ordered Hf$_{0.5}$Zr$_{0.5}$O$_{2}$ in Pc, no. 7, interstitial H adjacent to an Y dopant on a Hf site, polar orthorhombic phase, Hf and Zr in alternate (001) planes, charge +1, spin 1/2, about C1 symmetry, nucleus: O with 2 Zr at 2.06 to 2.36 Å, 1 Hf at 2.16 Å and 1 O at 2.34 Å, 2.34 Å from the atom with the most spin / HSE06 hybrid DFT / smallest-magnitude principal value of the ¹⁷O hyperfine tensor: 10.3 MHz / oxygen-17 hyperfine interaction tensor eigenvalue with the middle absolute value: 11.5 MHz / principal component of A(¹⁷O) with the largest absolute value: -152 MHz / core spin-polarisation contribution to A$_{iso}$(¹⁷O): 46.8 MHz
m-HfO$_{2}$, Ta dopant on a Hf site adjacent to a C dopant on an O site, charge +2, spin 1/2, on the O site with 3 Hf at a mean 2.08 Å, about C1 symmetry, nucleus: O with 1 C at 1.44 Å, 1 Ta at 2.19 Å and 2 Hf at 2.22 to 2.23 Å, 1.44 Å from the atom with the most spin / HSE06 hybrid DFT / smallest-magnitude principal value of the ¹⁷O hyperfine tensor: 0.68 MHz / oxygen-17 hyperfine interaction tensor eigenvalue with the middle absolute value: 2.95 MHz / principal component of A(¹⁷O) with the largest absolute value: -34.0 MHz / core spin-polarisation contribution to A$_{iso}$(¹⁷O): 8.67 MHz
monoclinic ZrO$_{2}$, O self-interstitial adjacent to a Si dopant on a Zr site, charge +1, spin 1/2, about C1 symmetry, nucleus: O with 4 Zr at 2.13 to 2.27 Å, 3.62 Å from the atom with the most spin / HSE06 hybrid DFT / smallest-magnitude principal value of the ¹⁷O hyperfine tensor: -1.41 MHz / oxygen-17 hyperfine interaction tensor eigenvalue with the middle absolute value: -1.46 MHz / principal component of A(¹⁷O) with the largest absolute value: -10.3 MHz / core spin-polarisation contribution to A$_{iso}$(¹⁷O): 2.29 MHz